With PET-OMat-S (machine-learned potential), we obtain for a neutral Se monovacancy (VSe) in ordered PbS0.6Se0.4 (C2/m) (30-atom cell, from the pure elements) an E_form of 2.21 eV.
Calculations on a neutral S-on-Se antisite defect (SSe) in ordered SnS0.5Se0.5 (Pmn21) (32-atom cell, from the pure elements) with DFT (LDA) (remark: doubtful: it includes the strain energy of another functional's geometry) yield an E_form of -0.19 eV.
With MACE-MPA-0+D3(BJ) (machine-learned potential), we obtain for a neutral As monovacancy (VAs) in skutterudite cobalt triarsenide (32-atom cell, Co-rich) an E_form of 2.34 eV.
Calculations on a neutral Sc monovacancy (VSc) in ScAl2N3 (P3m1) (24-atom cell, from the pure elements) with DFT-PBEsol yield an E_form of 9.39 eV.
With SevenNet-0 (machine-learned potential), we obtain for a neutral Ti vacancy (site 3 of 3) in Ba2SrTi3O9 (P4mm) (30-atom cell, from the pure elements) an E_form of 13.62 eV.
Calculations on a neutral P-on-As antisite defect (PAs) (site 4 of 5) in Al6PAs5 (P3m1) (36-atom cell, from the pure elements) with PBE+D3 (remark: doubtful: it includes the strain energy of another functional's geometry) yield an E_form of -0.36 eV.
Calculations on a neutral La monovacancy (VLa) (site 2 of 2) in La3Al11 (C2/m) (28-atom cell, La-rich) with r2SCAN+D3(BJ) (remark: doubtful: it includes the strain energy of another functional's geometry) yield an E_form of 3.74 eV.
With DFT-r2SCAN, we obtain for a neutral Ga-on-As antisite (site 3 of 6) in InGa2As3 (Pm) (24-atom cell, from the pure elements) (remark: doubtful) an E_form of 1.76 eV.
Calculations on neutral interstitial N (N_{i}) in δ-hafnium mononitride (32-atom cell, Hf-rich) with PET-OMAD-S (machine-learned potential) yield an E_form of 7.06 eV.
Calculations on a neutral N vacancy (site 2 of 8) in SiGe5N8 (Pm) (28-atom cell, from the pure elements) with DFT-PBEsol (remark: doubtful) yield an E_form of 2.57 eV.
Calculations on neutral Li at an interstitial site (Li_{i}) in WMoSeTe3 (P3m1) (24-atom cell, from the pure elements) with DFT-PBE (remark: doubtful: it includes the strain energy of another functional's geometry) yield an E_form of -0.10 eV.
Calculations on a neutral Zr-on-Ni antisite in D019 ZrNi3 (P63/mmc) (24-atom cell, Ni-rich) with r2SCAN+rVV10 (remark: doubtful: it includes the strain energy of another functional's geometry) yield an E_form of 3.84 eV.
With PET-MAD-S 1.6 (machine-learned potential), we obtain for a neutral W monovacancy (VW) in NbWMo (P3m1) (27-atom cell, from the pure elements) an E_form of 3.15 eV.
Calculations on a neutral Ge monovacancy (VGe) (site 7 of 7) in Ge7C (P3m1) (32-atom cell, C-rich) with PET-OMat-S (machine-learned potential) yield an E_form of 2.17 eV.
Calculations on neutral F at an interstitial site (F_{i}) in wurtzite beryllia (36-atom cell, Be-rich) with DFT (LDA) (remark: doubtful: it includes the strain energy of another functional's geometry) yield an E_form of 3.41 eV.
With MS2, we obtain for a neutral Fe monovacancy (VFe) in BaFe2Al9 (P6/mmm) (24-atom cell, from the pure elements) (remark: doubtful: it includes the strain energy of another functional's geometry) an E_form of 1.22 eV.